{"compound": "W3MoS4Se4", "space_group": "Pmm2", "system": "+2% biaxial strain in the (010) plane, other dimensions held", "method": "HSE06@PBE", "theoretical band-gap energy [eV]": 0.95}
{"compound": "HfSi2O6", "space_group": "C222", "system": "+3.6% shear deformation between [100] and [001]", "method": "HSE06@PBE", "theoretical band-gap energy [eV]": 6.68}